compound & symmetry & functional & result \\
\hline
NiGeF₆ & P3̄1c & r2SCAN+U & F 2p orbital occupancy per atom 5.6; occupied F 2p band centre relative to the VBM -2.71 eV \\
YAu₃Ga & Pnma & r²SCAN & yttrium 4d density of states at the Fermi energy per eV per yttrium atom 0.68; gold 5d density of states at the Fermi energy per eV per gold atom 0.078; gallium 4s density of states at the Fermi energy per eV per gallium atom 0.057; gallium 4p density of states at the Fermi energy per eV per gallium atom 0.46 \\
NbS₃ (niobium trisulfide) & P2₁/c & r2SCAN+rVV10 & band gap pressure coefficient -55.8 meV/GPa; calculated dE_g/d ln V 2.20 eV; calculated direct-gap volume deformation potential a_V 1.78 eV; bulk modulus 39.4 GPa \\
RbCu₂MnCl₈ & P1̄ & r2SCAN+U+rVV10 & energy above the convex hull 59 meV per atom; mass per unit volume 3.12 g/cm³ \\